DFT results

Calculations on SnSc₃S₆ in R3̄ with r2SCAN yield a hole mass (in the ab plane) of 1.7 m_e and a hole mass (along c) of 0.48 m_e.
With r2SCAN+rVV10, we obtain for Re₂K₃NCl₁₀ in I4/mmm a hole mass (in the ab plane) of 6.0 m_e and a hole mass (along c) of 23 m_e.
With r2SCAN, we obtain for BiAg₃F₇ in Cm a hole mass (along b) of 30 m_e.
With r2SCAN+rVV10, we obtain for CF₄ in C2/c a hole mass (along b) of 10 m_e, a hole mass (at 14° from a) of 17 m_e and a hole mass (at 14° from the normal to the ab plane) of 47 m_e.
With r2SCAN, we obtain for Cu₂CaSr₂O₄Cl₂ in I4/mmm a hole mass (in the ab plane) of 0.34 m_e.
Calculations on CuBi₂AgO₂Se₂ in P4̄m2 with r2SCAN yield a hole mass (in the ab plane) of 0.58 m_e and a hole mass (along c) of 1.4 m_e.
Calculations on NdAgP4O12 in P21/c with r2SCAN yield a hole mass (along c) of 33 m_e.
With r2SCAN+U, we obtain for VZnO₃ in P1̄ a hole mass (at 11° from [10−1]) of 4.5 m_e, a hole mass (at 22° from b) of 7.5 m_e and a hole mass (at 25° from the normal to the bc plane) of 17 m_e.
With r2SCAN+rVV10, we obtain for C14H10CdN6S2 in P-1 a hole mass (at 19° from a) of 0.50 m_e, a hole mass (at 15° from [110]) of 2.3 m_e and a hole mass (normal to the ab plane) of 12 m_e.
Calculations on RhPb₂F₈ in P1̄ with r2SCAN yield a hole mass (at 21° from [10−1]) of 1.8 m_e, a hole mass (at 17° from [01−1]) of 2.0 m_e and a hole mass (at 6° from [111]) of 4.9 m_e.
Calculations on TlAcB₂O₆ in C2/c with r2SCAN yield a hole mass (along b) of 1.9 m_e, a hole mass (at 3° from the normal to the bc plane) of 2.3 m_e and a hole mass (at 3° from c) of 18 m_e.
With r2SCAN+rVV10, we obtain for NbAuRb₂S₄ in Fddd a hole mass (along c) of 0.90 m_e, a hole mass (along a) of 1.0 m_e and a hole mass (along b) of 3.2 m_e.
Calculations on Ga₄B₆O₁₅ in R3 with r2SCAN yield a hole mass (in the ab plane) of 6.0 m_e and a hole mass (along c) of 2.1 m_e.
With r2SCAN, we obtain for MgCN2 in R-3m a hole mass (in the ab plane) of 1.7 m_e and a hole mass (along c) of 1.4 m_e.
Calculations on CdMoF6 in R-3 with r2SCAN+U yield a hole mass (in the ab plane) of 8.0 m_e and a hole mass (along c) of 10 m_e.
With r2SCAN+rVV10, we obtain for C₂₄H₂₈B₂CaN₁₆O₂ in P1̄ a hole mass (at 5° from a) of 2.7 m_e, a hole mass (at 21° from the normal to the ac plane) of 5.5 m_e and a hole mass (at 7° from the normal to the ab plane) of 19 m_e.
Calculations on NaGd(SO₄)₂·H₂O in P3₂21 with r2SCAN yield a hole mass (in the ab plane) of 7.9 m_e.
Calculations on Cu₂Mg₂Ba₃Sb₄ in P3̄m1 with r2SCAN+rVV10 yield a hole mass (in the ab plane) of 0.19 m_e and a hole mass (along c) of 3.3 m_e.
Calculations on InMnMgCl₅ in C2/c with r2SCAN+U+rVV10 yield a hole mass (at 11° from [101]) of 0.85 m_e, a hole mass (along b) of 1.5 m_e and a hole mass (at 7° from [10−1]) of 6.1 m_e.
Calculations on AuAg₂NaCl₈ in P2/m with r2SCAN+rVV10 yield a hole mass (along b) of 3.6 m_e, a hole mass (at 14° from [10−1]) of 10 m_e and a hole mass (at 6° from [101]) of 44 m_e.
Calculations on Ga2ZrI6 in R-3 with r2SCAN+rVV10 yield a hole mass (in the ab plane) of 0.38 m_e and a hole mass (along c) of 1.9 m_e.
Calculations on SnGe₃Te₄ in Pmn2₁ with r2SCAN+rVV10 yield a hole mass (along b) of 0.18 m_e, a hole mass (along a) of 0.21 m_e and a hole mass (along c) of 0.35 m_e.
Calculations on C₁₄H₁₀N₂O in P2₁ with r2SCAN+rVV10 yield a hole mass (along a) of 1.5 m_e and a hole mass (along b) of 13 m_e.
With r2SCAN+rVV10, we obtain for HfBaBr₆ in C2/m a hole mass (along b) of 0.91 m_e, a hole mass (at 8° from [101]) of 4.9 m_e and a hole mass (at 18° from [10−1]) of 6.7 m_e.